{"compound": "monoclinic Al3Ga2InP6", "space_group": "Cm, monoclinic", "method": "PBE+D3(BJ)", "remark": "doubtful: it includes the strain energy of another functional's geometry", "formation energy [eV per atom]": -0.44}
{"compound": "tetragonal LiO2Ti", "space_group": "P4/mmm, tetragonal", "method": "AM05", "remark": "doubtful: it includes the strain energy of another functional's geometry", "formation energy [eV per atom]": -2.60}
{"compound": "monoclinic MoS8Ta2W", "space_group": "Cm, monoclinic", "method": "DFT-LDA", "remark": "doubtful: it includes the strain energy of another functional's geometry", "formation energy [eV per atom]": -1.15}
{"compound": "WMoGeSi3", "space_group": "Amm2", "method": "r2SCAN meta-GGA", "formation energy [eV per atom]": -0.26}
{"compound": "Zn2HfGeO6", "space_group": "R3", "method": "DFT-LDA", "remark": "doubtful: it includes the strain energy of another functional's geometry", "formation energy [eV per atom]": -2.56}
{"compound": "rhombohedral BiSbSeTe2", "space_group": "R3m, rhombohedral", "method": "PET-OMat-S+D3(BJ) (machine-learned potential)", "formation energy [eV per atom]": -0.22}
{"compound": "BiSbSe2Te", "space_group": "R3m", "system": "sheet, 1 layer", "method": "r2SCAN+D3(BJ)", "formation energy [eV per atom]": -0.21}
{"compound": "monoclinic ordered Ga0.4Al0.6Sb", "space_group": "Cm, monoclinic", "method": "PET-MAD-S 1.6 (machine-learned potential)", "formation energy [eV per atom]": -0.25}
{"compound": "SnCdTe2", "space_group": "R-3m", "method": "DFT-LDA", "formation energy [eV per atom]": -0.27}
{"compound": "orthorhombic O4TiV", "space_group": "Pmc2_1, orthorhombic", "method": "DFT (PBE)", "formation energy [eV per atom]": -2.72}
{"compound": "tetragonal ordered Sc0.5Al0.5N", "space_group": "P4/mmm, tetragonal", "method": "SCAN", "remark": "doubtful: it includes the strain energy of another functional's geometry", "formation energy [eV per atom]": -1.67}
{"compound": "SnPbSi4C5Ge", "space_group": "Cm", "method": "PET-OMat-S (machine-learned potential)", "formation energy [eV per atom]": 0.41}
{"compound": "K2ZrF6", "space_group": "C2/c", "method": "SevenNet-l3i5 (machine-learned potential)", "formation energy [eV per atom]": -3.43}
{"compound": "GeSb2Se4", "space_group": "R3m", "method": "rev-vdW-DF2", "formation energy [eV per atom]": -0.25}
{"compound": "orthorhombic CoMnSi", "space_group": "Pnma, orthorhombic", "method": "DFT-LDA", "remark": "doubtful: it includes the strain energy of another functional's geometry", "formation energy [eV per atom]": -0.45}
{"compound": "monoclinic Ge2S6Si", "space_group": "C2, monoclinic", "method": "PET-OMAD-S+D3(BJ) (machine-learned potential)", "formation energy [eV per atom]": -0.48}